Calculations on Mg on Al's site next to interstitial H in α-Al2O3 (R-3c) (charge 0) with r2SCAN yield a Bader atomic charge at a single Al site (distance to defect centre: 2.7 Å) of 2.51 e, a Bader atomic charge at a single O site (distance to defect centre: 2.8 Å) of -1.65 e, a Bader atomic charge at a single O site (distance to defect centre: 2.9 Å) of -1.67 e, a Bader atomic charge at a single Al site (distance to defect centre: 2.9 Å) of 2.51 e, a Bader atomic charge at a single Al site (distance to defect centre: 3.6 Å) of 2.51 e and a Bader atomic charge at a single O site (distance to defect centre: 3.6 Å) of -1.67 e. With r2SCAN, we obtain for Sb replacing N in AlN (charge 0, atom: Al with 4 N at 1.92 to 1.94 Å, 3.1 Å from the defect) a net Bader charge on Al in the ground state of 2.40 e and a Δq$_{Bader}$(Al) relative to the pristine bulk of 0.00 e.